Formula	Symmetry	Case	Method	Remark	Result
polar orthorhombic (Pca21) ZrO2 with Ti on 12.5% of the cation sites	-	stress-free, one quasi-random Zr28Ti4O64 cell	r2SCAN+rVV10	-	average Born effective charge of Ti 5.35 e; average Born effective charge of Zr 5.42 e; average Born effective charge of O -2.70 e
amorphous SiO2 with 4.1 OH/nm²	-	reaction O-H* + RuCp2 → O-Ru(C5H5)* + CpH (RuCp2 = bis(cyclopentadienyl)ruthenium), A = 1.45 nm², P = 10 Pa	transition-state theory on HSE06-D3(BJ)//r2SCAN+rVV10	r2SCAN+rVV10 missed its lab check on sticking probabilities; one patch of a glass that a learned potential made; the reference surface relaxed to a lower form; the slab has a lower form	decadic logarithm of the reaction probability per incident molecule at 250 °C -14.7
pre-reaction adduct for gas-phase formation of HCl and Si(OSiH3)3(OCH2CH3) from CH3CH2OH and SiCl(OSiH3)3	-	singlet; second reactant: a molecular model of a chloride; surface modeled: silica	r2SCAN-D4//ωB97X-D3(BJ)	not checked against measurements	enthalpy change from the free reactants at 298 K -28.4 kJ mol⁻¹
beta-Ga2O3	-	point defect N_O, N off-center from the threefold O site adjoining two tetrahedrally coordinated Ga, charge state +1, at 1×10²⁰ defects cm⁻³, direction-averaged, excluding scattering by free carriers	PBEsol (partly with r2SCAN force constants) + T-matrix and Boltzmann transport	the same calculation in r2SCAN missed its lab check on dopants that give free carriers; the defect's scattering is probably a little low	phonon thermal conductivity at 200 K 24.0 W m-1 K-1; phonon thermal conductivity at 400 K 11.2 W m-1 K-1; phonon thermal conductivity at 600 K 7.43 W m-1 K-1
InGaZnO4	No. 10	W_In-Zn_Ga associate, cation-ordered structure, lowest-energy configuration for each charge state	DFT-r2SCAN	not checked against measurements	lowest principal elastic dipole moment at charge +2 and E_F = E_v (positive sign: defect expands the lattice) -1.1 eV; middle of the three eigenvalues of the elastic dipole P, charge state q = +2, Fermi level pinned at the VBM, P > 0 for expansion 6.7 eV; largest principal elastic dipole component, q = +2, Fermi level referenced to and set at the VBM (positive sign for lattice dilation) 16.7 eV
a single In adatom on Ru(0001)	-	-	RPBE	the same calculation in r2SCAN+rVV10 missed its lab check on metal adatoms	adatom adsorption energy, E_ads = E(slab+atom) − E(slab) − E(atom) -2.701 eV
amorphous In-Ga-Zn oxide (In:Ga:Zn = 1:3:2)	-	Ga atom (neighbours O at 1.83, 1.93, 1.95 and 2.01 Å; H at 1.81 Å; nearest metal Zn at 2.89 Å; 1.81 Å from the defect) at an O vacancy holding two H (charge +2; as one H on metal and a hydroxyl; the missing O was bonded to 2 In and 1 Ga; nearest metals Ga at 1.9 Å, In at 2.1 Å, In at 2.2 Å, Ga at 3.2 Å and Ga at 3.2 Å)	HSE06 on r2SCAN geometries	such values missed their lab check; a learned potential made the glass	⁷¹Ga C_Q 7.9 MHz; EFG asymmetry parameter η 0.69
diamond-cubic Ge	-	point defect Ti_i	r2SCAN with HSE06 band edges	a lower state may be missing; a further charge may be stable; this method missed its lab check	lowest stable net charge 0.00 e
reaction SiHFBrI(g) + e⁻ → SiHFI⁺(g) + Br(g) + 2e⁻	-	-	PBE0-D3(BJ)//ωB97X-D3(BJ)	not checked against measurements	thermochemical threshold E_th(0 K) 11.75 eV
AlP	No. 216	1/2[1-10](111) slip, shuffle set	DFT-r2SCAN	-	magnitude of the slip displacement vector 3.874 angstrom
slab of Al0.25Ga0.75N with Si3N4-covered polar faces	-	Si atom (bonded to 4 N at 1.70 to 1.80 Å; 1.8 Å from the defect's centre; 2.6 Å into the amorphous Si3N4 from the interface at the metal face (0001) of Al0.25Ga0.75N) at an N dangling bond (backed by two Si) (charge -1; 3.2 Å into the amorphous Si3N4 from the interface at the metal face (0001) of Al0.25Ga0.75N) in a stack	DFT-HSE06	one small model of the interface; the defect has rebonded away from its first site	ground-state intrinsic atomic orbital (IAO) charge on the silicon atom 1.47 e
an adlayer of CHC on Ni/Si-terminated NiSi(111)	-	1.16 nm² cell	rev-vdW-DF2	-	work function Φ at 0.9 nm⁻² 4.83 eV; Δq_Bader per adsorbate (mean, negative for electron gain) at 0.9 nm⁻² -2.06 e